Simulation summary

When the thallium yttrium fluoride Tl₃YF₆ (P2₁/c, #14) is calculated with r²SCAN, the formation energy per atom is -2.88 eV atom⁻¹. We ran r²SCAN on the magnesium scandium tantalum nitride MgScTa₂N₄ (P3̄m1, #164) and found that its formation energy per atom is -1.57 eV atom⁻¹. When the barium beryllium selenide BaBeSe₂ (I4̄2d, #122) is calculated with r²SCANh, the formation energy per atom is -1.57 eV atom⁻¹. When the tantalum carbide Ta₂₆C₂₇ (Fm3̄m, #225) (no spin) is calculated with r²SCAN, the formation energy per atom is -0.64 eV atom⁻¹. We ran r²SCAN+U on WSi₂O₆ (C2/c, #15) and found that its formation energy per atom is -2.67 eV atom⁻¹. When Ca₂LaMoO₅N (P2₁, #4) is calculated with r²SCAN, the formation energy per atom is -2.74 eV atom⁻¹. When Ge₈AsTe (Cmc2₁, #36) is calculated with r²SCAN+D4, the formation energy per atom is 0.00 eV atom⁻¹. We ran r²SCAN on LiSc₃Sb₂Te₂ (R3̄m, #166) and found that its formation energy per atom is -1.24 eV atom⁻¹.